DFT results

| crystal | space group | method | remark | result |
|---|---|---|---|---|
| GdFe3Al9(021) slab | C2/m, monoclinic | RPBE | - | H adsorption energy (RPBE) -0.58 eV; RPBE-calculated adsorption energy E_ads for CH3 0.28 eV; ΔE(*H) − ΔE(*CH3) (GGA-RPBE) -0.86 eV |
| Pt5HgP(113) slab | P4/mmm, tetragonal | r2SCAN meta-GGA | perhaps lowered by a distortion | surface energy 1.37 J/m2 |
| Sc5N4 | C2/m, monoclinic | r2SCAN meta-GGA | - | shear modulus of elasticity 130 GPa; modulus of elasticity 310 GPa |
| CdMnI4 | C2/m | r²SCAN+rVV10 | - | splitting between the lowest and next conduction bands at the conduction band minimum 0.81 eV; minimum splitting between the top two valence bands near the VBM 0.05 eV; effective hole mass mh* along the direction of smallest mass 0.40 mₑ; hole effective mass in the heaviest direction 9.25 mₑ; abs(Ev↑ − Ev↓) 0.50 eV; splitting between the top two valence bands at the VBM 0.11 eV |
| Fe8Zn | I4/mmm | r2SCAN meta-GGA | - | average formation energy E_f for a vacancy set 1.71 eV |
| CO2(10-10) slab | R-3c, rhombohedral | r²SCAN+rVV10 | - | surface energy 0.13 J/m2 |
| Gd11YAl20O48(001) slab | F222, orthorhombic | r2SCAN meta-GGA | may be polar | surface energy 2.10 J/m2 |
| sulvanite-type Cu3NbSe4 | - | r²SCAN+rVV10 | - | magnetic moment per atom 0.00 Bohr magnetons per atom |